Calculated properties

pristine TiN(100), reaction [C6H6N]* + Ru(dmbd)(CO)3 → [C6H6N]Ru(dmbd)(CO)2* + CO (Ru(dmbd)(CO)3 = tricarbonyl(2,3-dimethylbutadiene)ruthenium) at a full inhibitor layer of aniline (bound by aniline → C6H6N* + ½ H2; 4.5 per nm²), cell footprint 1.78 nm² / optB88-vdW//r²SCAN+rVV10 (remark: not checked against measurements; from a constrained structure, not a true saddle; its electronic state is in doubt) / energy barrier with respect to the adsorbed state 4.88 eV
Si at the coincidence interface of Rh(111) with bcc Ta(110), one solute atom per 0.75 nm², with Ta strained -0.4% and -2.4% to fit a 6:5 surface-cell match at 19.5° rotation / PBEsol (remark: the same calculation in r2SCAN missed its lab check; an idealized interface, with no sites tried inside the Ta; the conductor would break within itself first) / Rice-Wang change in work of separation per solute atom, solute on the Ta fracture surface (negative if embrittling) 1.03 eV
graphite(0001), one impact of a neutral 14 eV Ar atom, incident at 60° from the normal, on a line that passes 1.79 Å from C at the top and 1.37 Å from C at the top, slab at 0 K, depths below the host's highest atom, negative above it / r²SCAN molecular dynamics (remark: one trajectory, not a mean) / slab kinetic energy at 51.3 fs 1.59 eV / slab kinetic energy at 70.5 fs 1.97 eV / slab kinetic energy at 89.7 fs 1.87 eV / slab kinetic energy at 118.4 fs 1.66 eV / slab kinetic energy at 137.6 fs 1.96 eV / slab kinetic energy at 179 fs 2.56 eV
gas-phase reaction Al(CH3CH(CH2)CH3)2(hfac) → Al(CH3CH(CH2)CH3)(CH3CHCH2)(hfac) + CH3, hfac: hexafluoroacetylacetonate / optB88-vdW//PBE0-D3(BJ) (remark: not checked against measurements) / ΔH_298K of reaction 251.9 kJ/mol
gas-phase reaction Ge(NMe2) → Ge + NMe2 / PBE0-D3(BJ) (remark: not checked against measurements) / reaction enthalpy for bond cleavage at 298 K 301.0 kJ/mol / entropy of reaction at 298 K and 1 bar 131 J/(mol K)
gas-phase reaction Si(CH3)3(NHSi(CH3)3) + Si(NH2)(OSiH3)3 → Si(CH3)3(NHSi(OSiH3)3) + Si(CH3)3(NH2), second reactant: a molecular model of an amino group on oxide; surface modeled: silicon oxynitride / transition-state theory with Eckart tunneling on ωB97M-V//ωB97X-D3(BJ) (remark: not checked against measurements) / base-10 logarithm of the high-pressure-limit probability of reaction per collision at 100 °C -27.7 / base-10 logarithm of the high-pressure-limit probability of reaction per collision at 200 °C -23.8 / base-10 logarithm of the high-pressure-limit probability of reaction per collision at 300 °C -21.3 / base-10 logarithm of the high-pressure-limit probability of reaction per collision at 400 °C -19.5
gas-phase reaction cyclo[C(CH2CH3)(SiCl3)CHCHCHCH] → cyclo[C(CHCH3)CHCHCHCH] + SiHCl3 / transition-state theory on ωB97M-V//PBE0-D3(BJ) with Lindemann falloff (remark: this method missed its lab check on main-group rates) / log10(k/s⁻¹) at 300 °C and 100 Pa N2 -15.6
isolated Mo adatom on a pseudomorphic Rh monolayer on Ru(0001) / r²SCAN+rVV10 (remark: the added element's arrangement is assumed) / adatom–Rh bond length (shortest) at the most stable site 2.29 Å / vertical distance above the outermost atom of the clean surface, at the minimum-energy site 1.66 Å / Bader charge at the preferred adsorption site 0.73 e / unsigned Hirshfeld spin moment of the adatom in its ground-state adsorption site 0.00 Bohr magnetons / relative energy of the hcp site with respect to the fcc site -0.291 eV
orthorhombic Pca2_1 Hf0.5Zr0.5O2 with Al and Ga on 3.12% and 3.12% of the cation sites and compensating V_O on 1.56% of the O sites, mechanically free, single Hf15Zr15AlGaO63 SQS, monodomain, long axis as 1, polarization as 3, sign of P taken from the fluorite reference / r²SCAN+rVV10 (remark: not checked against measurements) / e33 -1.42 C/m² / e31 -1.75 C/m² / e32 -1.66 C/m² / e15 -0.30 C/m² / e24 0.97 C/m²
O–Rh pair (neutral atoms, isolated), lowest-energy electronic solution found, classical scattering integral over the repulsive part of the pair potential, O impact on Rh at rest, energy as E_lab / scalar-relativistic r²SCAN (remark: not checked against measurements) / Sn at 116 eV 67.7 eV Å² / Sn at 347 eV 126 eV Å² / Sn at 1155 eV 220 eV Å² / Sn at 3466 eV 301 eV Å²
CH2NCH2(ads) on Cu(111) / rev-vdW-DF2 / smallest bond length between C of the adsorbate and Cu of the surface 2.11 Å / smallest bond length between N of the adsorbate and Cu of the surface 2.05 Å / d_max(C-H) within the adsorbate 1.10 Å / adsorbate C–N bond length 1.36 Å
gaseous C2F5Cl, name: chloropentafluoroethane / PBE0-D3(BJ)//ωB97X-D3(BJ) (remark: not checked against measurements) / adiabatic electron affinity (anion optimises to a greatly stretched structure) 0.68 eV / VDE at the anion's greatly elongated equilibrium geometry 3.19 eV
SiO2 on (111)-oriented Si, Si atom (bonded to 1 H at 1.71 Å and 4 Si at 2.35 to 2.54 Å; bonded to the added H; 3.6 Å into the Si from the interface) at interstitial H (charge -1; 3.0 Å into the Si from the interface) in a stack / r²SCAN ΔSCF on HSE06 geometries (remark: atoms' shifts narrowly missed their lab check; one small model of the interface; the frozen core made Si's shifts 12% too large in test molecules) / ΔBE(Si 2p) vs. the interior mean of defect-free Si -0.40 eV
the gas-phase dissociation HCOOMe → CH3OCO + H, parent molecule: methyl formate / PBE0-D3(BJ)//ωB97X-D3(BJ) (remark: not checked against measurements) / bond dissociation energy (BDE) at 0 K 4.08 eV
dissociative ionization of gaseous Ni(CO)3 by electron impact to give Ni(CO)2 + CO⁺ + 2 e⁻ / B2GP-PLYP-D3(BJ)//ωB97X-D3(BJ) (remark: not checked against measurements) / thermochemical threshold Eth(0 K) 15.75 eV
Rh2Si (Pnma), (011) facet, outer planes as cut: Rh2/Rh2/Rh2/Rh2 at depths of 0.0/0.9/1.3/2.2 Å, axes: 5.5 × 3.9 × 7.4 Å / RPBE//rev-vdW-DF2 (remark: not checked against measurements) / WF 4.23 eV
polar orthorhombic (Pca21) HfO2 with Tb on 12.5% of the cation sites and compensating vacancies on 3.12% of the O sites, stress-free, one quasi-random Hf28Tb4O62 cell, single domain, axis 1 the long one and 3 along the polarization as counted from fluorite / PBEsol (remark: not checked against measurements) / e33 -0.68 C/m² / e31 -0.03 C/m² / e32 -1.00 C/m² / e15 0.26 C/m² / e24 0.69 C/m²
α-cristobalite SiO2(101) surface with 4.9 Si-CH3 groups per nm², surface Si atom (bonded to 3 O, and to O of the adsorbate; 2.3 Å below the adsorbate-free surface's top heavy atom) beside reacted O2 (turned into CH3O2 (with CH3 from the slab, on Si)), surface coverage 0.61 nm⁻² / PBEsol ΔSCF on r²SCAN+rVV10 geometries (remark: its lab check passed, but had no case like this; other products may be lower) / Si 2p3/2 core-level binding energy (CLBE, from the surface's pre-adsorption vacuum level, aligned to one measured peak) 107.37 eV / Si 2p3/2 chemical shift referenced to the substrate's own Si 2p3/2 line 0.15 eV
molybdenum (Mo) (Im-3m), fully relaxed (110)[1-10] shear deformation / r2SCAN / strain normal to the shear plane at 1.4% shear strain 0.0 % / strain normal to the shear plane at 3.5% shear strain 0.1 % / strain normal to the shear plane at 7% shear strain 0.4 % / strain normal to the shear plane at 10.5% shear strain 1.1 % / strain normal to the shear plane at 14% shear strain 2.1 % / strain normal to the shear plane at 15.8% shear strain 2.9 %
IGZO (InGaZnO4) (P2/m), vacancy–Al defect pair (VO–AlZn), cation-ordered structure, O site coordinated by 2 Ga + 2 Zn, average distance 2.03 Å, total magnetic moment 1 μB for q = +2 and 0 μB for q = +1, metastable configuration for q = +2 / r2SCAN (remark: one charge is never the lowest (negative U); the pair isn't bound at some charges; this method missed its lab check) / ε(+1/+2) − Ev 0.64 eV / Ec − ε(+1/+2) 1.15 eV
H2P2O7²⁻(aq), singlet, protonated at phosphoryl O ×2; ligand, in any protonation state: pyrophosphate / B3LYP-D4/C-PCM with no outer waters / highest normal-mode frequency (harmonic) 3762 1/cm
orthorhombic (oIII, Pca2_1) Hf0.5Zr0.5O2 with 3.12% of its oxygen sites left vacant without charge compensation, mechanically free, single Hf16Zr16O62 SQS, monodomain, long axis as 1, polarization as 3, sign of P taken from the fluorite reference / LDA (remark: not checked against measurements) / piezoelectric tensor component d33 -4.8 pm/V / piezoelectric tensor component d31 -0.3 pm/V / piezoelectric tensor component d32 -2.1 pm/V / piezoelectric tensor component d15 -1.6 pm/V / piezoelectric tensor component d24 8.1 pm/V / d33,f of a substrate-clamped film along the c axis -5.74 pm/V
reaction SnFI2(g) → SnI2(g) + F(g) / B2GP-PLYP-D3(BJ)//ωB97X-D3(BJ) (remark: not checked against measurements) / bond dissociation energy (BDE) at 0 K 3.06 eV
gas-phase ion-pair formation e⁻ + HfCl4(py) → HfCl4⁻ + pyridine⁺ + e⁻, py: pyridine / PBE0-D3(BJ)//ωB97X-D3(BJ) (remark: not checked against measurements) / thermochemical threshold Eth(0 K) 8.81 eV